DFT results

Task: estimate the r2SCAN+rVV10 result for PdSCl (space group C2/m).
Answer: mass per unit volume 4.62 g/cm^3 and atomisation energy per atom 3.49 eV per atom